In3Al2As2Bi3 [Imm2] was studied in r2SCAN meta-GGA, where its formation energy equals -0.2 eV per atom.

Ti₂Pd₂Zn₂InAl [P4̄m2] was studied in DFT (PBEsol), where its formation energy equals -0.5 eV per atom.

Within DFT (PBEsol), HgBe₃S₂Se₂ [Pmm2] (ε_biax = -1.6% in the (001) plane) (remark: without LO-TO splitting) is found to have a highest zone-center phonon frequency of 610 cm⁻¹.

Al3PAsSb [P3m1] was studied in PET-OMat-S (machine-learned potential), where its bulk modulus equals 62 GPa.

Within DFT (PBEsol), Sc₂WB₆ [P6/mmm] is found to have a bulk modulus of 252 GPa.

Within r2SCAN meta-GGA, InYAl4 [P-3m1] is found to have a density of 4.356 g/cm³, a mean distance to the nearest neighbour of 2.858 Å, a lattice constant a of 5.649 Å, a lattice constant c of 8.597 Å and a mean distance from the In site to its 16 nearest neighbours of 3.266 Å.

CsKH₄N₂ [Pm] was studied in DFT (PBEsol), where its mean electron effective mass equals 0.43 electron masses.

Within evGW@r2SCAN, β-cristobalite-type germanium dioxide [I4̄2d] (ε_biax = +3% in the (001) plane) is found to have a calculated band gap of 7.9 eV. Experimentally, unstrained GeO2 (rutile, P42/mnm) has a band gap of 4.68 eV.